Computed values

Crystal & Symmetry & Case & Theory & Heat of solution of yttrium on the palladium sublattice [eV] & Solution energy of Y on the Pd site at saturation [eV] & Y_Pd defect relaxation volume ΔV_rel [Å^3] & Solute–vacancy binding energy of Y substituting for Pd [eV] \\
\hline
Pd₂B & Pnnm & Y in dilute solid solution & DFT-r2SCAN & -0.51 & 2.28 & 11.5 & 1.13 \\